Computed values

Crystal  Space group  Case  Functional  Remark  Result
orthorhombic BaCaMnTe3  Cmcm  point defect Ca_Ba^{0}, 36-atom supercell, referenced to the pure elements  LDA  not the ground state; doubtful: it includes the strain energy of another functional's geometry  E_form 1.22 eV
monoclinic Mg4TiSiO8  C2/m  point defect V_Mg^{0} (6-fold site), 28-atom supercell, referenced to the pure elements  PBEsol  -  E_form 8.53 eV
cubic silver tetracyanoborate (AgBC4N4)  P-43m  point defect Al_B, 1/4 substitution  HSE06  -  theoretical maximum bandgap in the neighbourhood of the Fermi energy 5.633 eV; theoretical HOMO-LUMO energy gap ΔE_HL 5.633 eV
monoclinic Ba6IrO2  C2/m  (010) facet, 8.7 Å thick film  r²SCAN  -  work function Φ 2.24 eV
WMo3Se2Te6  Cm  neutral Se-on-Te antisite (site 1 of 6), 24-atom cell, from the pure elements  HSE06  doubtful: it includes the strain energy of another functional's geometry  E_form -0.57 eV
orthorhombic Sc7Ge2Te2  Imm2  (010) facet, 20.6 Å thick film  PET-OMat-S (machine-learned potential)  -  surface energy per unit area 1.34 J m-2
trigonal HfTiSe2Te2  P-3m1  -  optB86b-vdW  -  mean density of states in a window of roughly ±0.4 eV centred on E_F 0.505 states/eV per atom
CdZn3S2Te2  P3m1  -  Stillinger-Weber (force field)  -  B_0 78 GPa